DFT results

compound  space group  method  remark  highest Γ-point phonon frequency [1/cm]
AuInSb  #129  SevenNet-0 (machine-learned potential)  without LO-TO splitting  109
AlAsIn2N2  #119  PET-OMAD-S (machine-learned potential)  without LO-TO splitting  552